DFT results

BaInO3 in Pm-3m by DFT (r2SCAN) -> lattice constant a 4.218 Å